Simulation summary

PBEsol gives Ga6AlInAs7Sb in Cm an alloy formation enthalpy from the Cm parent compounds Ga6Al2As7Sb and Ga6In2As7Sb of 1.417 meV atom⁻¹.